Compound & Case & Method & Remark & Result \\
\hline
S diffusion along the Σ13 (431)[-111] symmetric tilt grain boundary in fcc Cu & - & GGA-PBEsol & the same calculation in r2SCAN missed its lab check & energy penalty for substitutional occupancy by S relative to its most stable state there 0.00 eV; relative stability of the S_Cu–V_Cu pair (energy above the most stable S state there) 0.18 eV; ΔE$_{int}$ for S (interstitial or interstitialcy, relative to the most stable S state there) 0.27 eV \\
S diffusion along the Σ5(310)[001] STGB in fcc Ir & - & GGA-PBEsol & the same calculation in r2SCAN missed its lab check & energy penalty for substitutional occupancy by S relative to its most stable state there 0.67 eV; ΔE$_{int}$ for S (interstitial or interstitialcy, relative to the most stable S state there) 0.00 eV \\
S diffusion along the coincidence interface of Rh(111) with bcc Ta(110) & matched at 6:5 surface cells, rotated by 19.5°, Ta strained by -0.4% and -2.4% & RPBE & the same calculation in r2SCAN missed its lab check; an idealized interface & energy penalty for substitutional occupancy by S relative to its most stable state there 0.00 eV \\